RPBE//rev-vdW-DF2 predicts that the reaction Cu(dmap)2* → Cu(CH3N(CH3)CH2CH(CH2)O)(dmap)* + H* on Al-terminated θ-CuAl2(001) precovered with 15.9 Al per nm² (1.83 nm² cell, dmap: 1-dimethylamino-2-propoxide) (remark: the surface itself rearranges; only an estimate, as no saddle converged) has an energy of the activated complex relative to the reactant in the gas phase of -0.07 eV and an E_TS(covered) − E_TS(clean), both relative to the gas phase of 0.79 eV.

RPBE//rev-vdW-DF2 predicts that conversion of the ring species cyclo[CH2CH2CH2CH2CH2CH2]* to cyclo[CH2CH2CH2CH2CH2CH]* with release of H* onto Mo(110) has an energy of the activated complex relative to the reactant in the gas phase of 1.32 eV.

r2SCAN+rVV10//rev-vdW-DF2 predicts that the reaction RuCp2* → Ru(Cp)* + (Cp)* on Ru(0001) precovered with 10.1 O per nm² (slab cell with a surface area of 1.59 nm²) (remark: the same calculation in rev-vdW-DF2 missed its lab check on clean surfaces' barriers; DFT didn't follow the whole path) has an energy of the activated complex relative to the reactant in the gas phase of 0.86 eV.

r2SCAN+rVV10//rev-vdW-DF2 gives the reaction SiCl2* → SiCl* + Cl* on Rh(111) precovered with 7.9 CO per nm² (1.01 nm² cell) (remark: the same calculation in rev-vdW-DF2 missed its lab check on clean surfaces' barriers; any barrier to entering the layer is left out; the slab's lower magnetic state isn't used) an energy of the activated complex relative to the reactant in the gas phase of -3.10 eV.

rev-vdW-DF2 predicts that acac loss from adsorbed SiCl3OC(CH3)(CHC(CH3)(O)), giving acac* + SiCl3*, on Co/Si-terminated CoSi(100) (acac: acetylacetonate) (remark: this method missed its lab check; only an estimate, as no saddle converged) has an energy of the activated complex relative to the reactant in the gas phase of -1.51 eV.

rev-vdW-DF2 predicts that the reaction Ir(MeCp)(chd)* → Ir(cyclo[C(CH2)CHCHCHCH])(chd)* + H* on Ir(111) precovered with 7.4 O per nm² (1.61 nm² cell, chd: 1,3-cyclohexadiene) (remark: this method missed its lab check on clean surfaces' barriers; the barrier may be too high, as the path starts above the reactants' lowest state; any barrier to entering the layer is left out) has an energy of the activated complex relative to the reactant in the gas phase of 0.04 eV.

rev-vdW-DF2 predicts that the decomposition of Si3H8* into SiH3SiH2SiH2* and H* over Ni/Si-terminated NiSi(010) (lattice constants ordered b < a < c) (remark: this method missed its lab check; the barrier may be too low, as DFT didn't follow the whole path) has an energy of the activated complex relative to the reactant in the gas phase of -1.40 eV.

RPBE//rev-vdW-DF2 predicts that SiCl3N(C(CH3)(NCH3))(CH3)* → SiCl2N(C(CH3)(NCH3))(CH3)* + Cl* on the Ru/Si-terminated (110) surface of CsCl-type RuSi has an energy of the activated complex relative to the reactant in the gas phase of 2.05 eV.

r2SCAN+rVV10//rev-vdW-DF2 gives the decomposition of surface-bound Ta(CH3)3Cl2 to surface-bound Ta(CH3)2Cl2 and CH3 on aluminum-terminated Al3Ta(110) (remark: the same calculation in rev-vdW-DF2 missed its lab check; DFT didn't follow the whole path) an energy of the activated complex relative to the reactant in the gas phase of -0.17 eV.

RPBE//rev-vdW-DF2 gives the reaction SiI4* → SiI3* + I* on Si-terminated CoSi2(111) an energy of the activated complex relative to the reactant in the gas phase of 0.69 eV.

rev-vdW-DF2 predicts that the reaction H2O* → OH* + H* on Al/Ni-terminated NiAl(110) precovered with 10.7 O per nm² (0.94 nm² cell) (remark: this method missed its lab check on clean surfaces' barriers; the barrier may be too high, as the path starts above the reactants' lowest state; the surface itself rearranges; any barrier to entering the layer is left out) has an energy of the activated complex relative to the reactant in the gas phase of -0.09 eV.

optB88-vdW//rev-vdW-DF2 predicts that the reaction Al(Me-amd)I2* → AlI2* + Me-amd* on Al/Ir-terminated IrAl(110) (Me-amd: N,N'-dimethylacetamidinate) (remark: the same calculation in rev-vdW-DF2 missed its lab check; the top lies below the separated reactants or products) has an energy of the activated complex relative to the reactant in the gas phase of -2.31 eV.

rev-vdW-DF2 predicts that the reaction SiFI3* → SiI3* + F* on Si-terminated PtSi(011) (axes b < a < c) (remark: this method missed its lab check; the path may rise further; only an estimate, as no saddle converged; further bonds break past the saddle) has an energy of the activated complex relative to the reactant in the gas phase of -0.51 eV.

rev-vdW-DF2 predicts that the reaction RuO4* → RuO3* + O* on Al-terminated RuAl(100) precovered with 6.5 CH3 per nm² (slab cell with a surface area of 1.07 nm²) (remark: this method missed its lab check on clean surfaces' barriers; the barrier may be too high, as the path starts above the reactants' lowest state; the saddle has no imaginary mode on a rigid slab; the layer rearranges into a higher form than its reference, and a lower one may exist) has an energy of the activated complex relative to the reactant in the gas phase of -5.11 eV and an E_TS(covered) − E_TS(clean), both relative to the gas phase of 2.03 eV.

optB88-vdW//rev-vdW-DF2 predicts that the step Al(acac)I2_ads → AlI2_ads + acac_ads on the Al/Co-terminated CoAl(110) slab (acac: acetylacetonate) (remark: the same calculation in rev-vdW-DF2 missed its lab check; the program warned about an electronic state; the barrier may be far too high, as the path may not begin at the reactant's lowest pose) has an energy of the activated complex relative to the reactant in the gas phase of -1.69 eV.

r2SCAN+rVV10//rev-vdW-DF2 predicts that SiI3N(C(CH3)(NCH3))(CH3)* → Me-amd* + SiI3* on Ni-terminated δ-Ni2Si(100) (b < a < c) (Me-amd: N,N'-dimethylacetamidinate) (remark: the same calculation in rev-vdW-DF2 missed its lab check; the path may rise further; only an estimate, as no saddle converged; further bonds break past the saddle) has an energy of the activated complex relative to the reactant in the gas phase of -2.13 eV.

RPBE//rev-vdW-DF2 predicts that the reaction Ti(N(CH3)2)3(Cp)* → Ti(cyclo[CCHCHCHCH])(N(CH3)2)3* + H* on Si-terminated TiSi(210) (axes b < c < a) (remark: the barrier may be too low, as DFT didn't follow the whole path) has an energy of the activated complex relative to the reactant in the gas phase of 1.76 eV.